| Formula | System | Functional | Remark | log10[k(400 °C)/s⁻¹] for the adsorbed precursor state reacting |
|---|---|---|---|---|
| OH-terminated amorphous SiO2 (4.1 OH nm⁻²) | reaction MoOF4 → MoOF3* + F* at a full inhibitor layer of acetic acid (bound by AcOH + OH* → C2H3O2* + H2O; 3.4 per nm²), 1.45 nm² cell, gas at 10 Pa | transition-state theory on HSE06-D3(BJ)//r²SCAN+rVV10 | not checked against measurements; one patch of a glass that a learned potential made; the slab has a lower form; with estimated vibrations | 1.0 |